Q: What does r2SCAN+rVV10 give for a (001) slab of La2ThTe3 (#71)?
A: The work function is 2.88 eV.

Task: estimate the DFT-r2SCAN result for a (100) slab of SrNiGe (#62) (NM calculation).
Answer: work function 3.04 eV

Task: estimate the r2SCAN+rVV10 result for a (100) slab of LiCu2P2 (#139).
Answer: work function 4.28 eV

Q: What does DFT-r2SCAN give for a (210) slab of AuGa (#62)?
A: The work function is 4.66 eV.

Q: What does DFT-PBE give for a (001) slab of CaCoSi (#129) (NM calculation)?
A: The work function is 2.63 eV.

Q: What does DFT-r2SCAN give for a (001) slab of Ni4SnBi (#139) (NM calculation)?
A: The work function is 4.28 eV.

Q: What does DFT-r2SCAN give for a (110) slab of BaPtGe (#198)?
A: The work function is 2.23 eV.

Q: What does DFT-PBE give for the (001) surface of TaB (Cmcm)?
A: The work function is 3.63 eV.
Experiment gives TaB (Cmcm) a work function of 2.9 eV.

Q: What does DFT-PBE give for a (10-11) slab of AcNi2 (#191) (NM calculation)?
A: The work function is 3.12 eV.

Q: What does r2SCAN+rVV10 give for a (121) slab of La4Bi (#87)?
A: The work function is 3.18 eV.

Q: What does r2SCAN+rVV10 give for a (11-20) slab of Ba3ScTe5 (#193)?
A: The work function is 2.83 eV.

Task: estimate the DFT-r2SCAN result for a (150) slab of tungsten aluminum boride MAB phase.
Answer: work function 4.56 eV

Task: estimate the DFT-PBE result for a (100) slab of rock-salt lutetium monosulfide (#225).
Answer: work function 2.47 eV

Q: What does DFT-PBE give for a (001) slab of YCo2B2 (#139) (alternative termination, non-spin-polarized)?
A: The work function is 2.09 eV.

Task: estimate the r2SCAN+rVV10 result for the (110) surface of Pt3O4 (Pm-3n).
Answer: work function 6.12 eV

Q: What does DFT-r2SCAN give for a (001) slab of NaHf2Pd2 (#139)?
A: The work function is 2.14 eV.

Task: estimate the DFT-PBE result for a (011) slab of NbSiS (#71).
Answer: work function 4.94 eV

Task: estimate the DFT-r2SCAN result for a (110) slab of SrPtSi (#198).
Answer: work function 2.45 eV

Q: What does r2SCAN+rVV10 give for a (310) slab of YPd3Se4 (#223)?
A: The work function is 5.16 eV.

Task: estimate the DFT-r2SCAN result for the (116) surface of BaGa2Si2 (I4/mmm).
Answer: work function 3.39 eV

Task: estimate the DFT-r2SCAN result for a (100) slab of LaPt2Si2 (#129).
Answer: work function 3.98 eV

Task: estimate the DFT-PBE result for a (111) slab of Y3In5 (#63).
Answer: work function 3.57 eV

Q: What does r2SCAN+rVV10 give for a (01-11) slab of CaAl2Si2 (#164)?
A: The work function is 3.71 eV.

Task: estimate the DFT-PBE result for the (001) surface of LaNb4 (P4/nmm).
Answer: work function 2.66 eV

Task: estimate the DFT-PBE result for a (100) slab of AcS (#225).
Answer: work function 1.99 eV

Task: estimate the r2SCAN+rVV10 result for a (0001) slab of Li4Sc5Po6Te4 (#164).
Answer: work function 5.59 eV

Q: What does DFT-PBE give for a (103) slab of SrAg2Ge2 (#139)?
A: The work function is 3.78 eV.

Q: What does DFT-PBE give for a (111) slab of ZrTiAs (#129)?
A: The work function is 3.82 eV.

Q: What does DFT-r2SCAN give for a (103) slab of AcPt2Ge2 (#139)?
A: The work function is 3.97 eV.

Q: What does DFT-r2SCAN give for the (211) surface of OsSi (Pm-3m)?
A: The work function is 4.77 eV.

Task: estimate the r2SCAN+rVV10 result for a (100) slab of BaP (#225).
Answer: work function 3.24 eV

Task: estimate the DFT-r2SCAN result for a (2-1-11) slab of ScHf10N12 (#162).
Answer: work function 3.42 eV